Computed values

Zn2AuLa8 [C2/m] | PET-OMAD-S (machine-learned potential) (remark: without LO-TO splitting) | ω_max(Γ): 144 cm⁻¹
Ir2BiO6 [P-31m] | PBEsol (remark: not the ground state; without LO-TO splitting) | ω_max(Γ): 615 cm⁻¹
IrZrBa [P4/nmm] | PBEsol (remark: without LO-TO splitting) | ω_max(Γ): 211 cm⁻¹
Sc6Mg2N [Fm-3m] | MACE-MPA-0 (machine-learned potential) (remark: without LO-TO splitting) | ω_max(Γ): 391 cm⁻¹
CoFe2Mn2 [R3m] | MEAM (force field) (remark: without LO-TO splitting) | ω_max(Γ): 268 cm⁻¹
ScLuS2Br2 [Pmm2] | MACE-MPA-0+D3(BJ) (machine-learned potential) (remark: without LO-TO splitting) | ω_max(Γ): 329 cm⁻¹
Ga3Co2RhZr3 [P-62m] | PET-OMat-S (machine-learned potential) (remark: without LO-TO splitting) | ω_max(Γ): 242 cm⁻¹
Pt3Te8 [R-3] | PBEsol (remark: without LO-TO splitting) | ω_max(Γ): 166 cm⁻¹